HSE06 gives TiRh7 (Fm-3m) (+1% biaxial strain in the (110) plane) an atomic volume of 13.8 Å³ per atom.